| formula | space group | theory | width of the hyperbolic region [eV] | average interband contribution to Im(ε) in the 800–2500 nm range |
|---|---|---|---|---|
| CaScHf2N4 | Imma | DFT-r2SCAN | 0.00 | 0.73 |